Simulation summary

| Compound | Symmetry | Case | Method | Remark | Result |
|---|---|---|---|---|---|
| AlN(0001) surface with three F atoms per four surface Al atoms | - | S atom (bonded to 2 H, and to Al of the surface; donating 2 H bonds to F) of intact adsorbed H2S, coverage 1.00 per nm² | r2SCAN on r2SCAN+rVV10 geometries | the slab has an unscreened polarization field; a bond of the surface opens | Bader charge on S in the ground state -0.23 e; final-state partial charge on S from Bader analysis, including the charge of the core hole -0.21 e; increase in the adsorbate's Bader electron population with the core hole (an overestimate of the charge transfer) 0.22 |
| titanium disilicide | Cmcm | bound S–vacancy pair, with the vacancy on the Si site,, the lowest of the inequivalent Si sites, S next to 8 Si and 4 Ti | r2SCAN | - | Bader charge on S -1.09 e; Bader atomic volume of sulfur 17.6 Å³ |
| Si(100)(2×1) with 0.5 ML OH and 0.5 ML H paired on each dimer, with OH confined to one side of the row | - | S atom (in O2S; bonded to 2 O) of reacted SO2 (inserted into a surface Si-Si bond), coverage 0.85 per nm² | r2SCAN on r2SCAN+rVV10 geometries | the surface is metastable, as it has a lower form; other products may be lower | Bader charge on S in the ground state 1.16 e |